Simulation summary

formula; case; method; H–H bond length in the adsorbate [Å]
H2 adsorbed on Rh(111) precovered with 7.0 Cl per nm²; 1.01 nm² cell; rev-vdW-DF2; 0.75